Calculated properties

a Pbcn Hf$_{0.5}$Zr$_{0.5}$O$_2$ (110) slab in vacuum (3 cation layers) (indexing cell: 5.0 × 5.7 × 5.2 Å, cation order: alternating Hf/Zr planes, adsorbates: none) was studied in r²SCAN+rVV10 (remark: not checked against measurements), where its surface energy (mean of both faces) equals 1.73 J/m2, its energy relative to the bulk monoclinic (P21/c) phase equals 840.3 meV per cation, its energy of the crystal that it was cut from relative to the bulk monoclinic (P21/c) phase equals 131.8 meV per cation and its magnitude of the difference between its faces' vacuum levels equals 0.00 eV.

a substrate-free HfO$_2$ film 6 cation layers thick, cut parallel to the (100) plane of the monoclinic P21/c crystal (H$_2$O coverage of 2 per 27 Å² on each side) was studied in PBEsol on r²SCAN+rVV10 geometries (remark: the same calculation in r2SCAN+rVV10 missed its lab check), where its surface energy (mean of both faces, relative to the crystal and free H2O at 0 K) equals -0.23 J/m2 and its energy change from the bare film (per H2O taken up, negative if favorable) equals -1.734 eV.

Within one-shot HSE06 on r²SCAN+rVV10 orbitals and geometries, a substrate-free ZrO$_2$ film 6 cation layers thick, cut parallel to the (010) plane of the monoclinic P21/c crystal (nothing adsorbed on either face) (remark: not checked against measurements) is found to have a surface energy (mean of both faces) of 1.29 J/m2 and an energy relative to the bulk monoclinic (P21/c) phase of 361.1 meV per cation.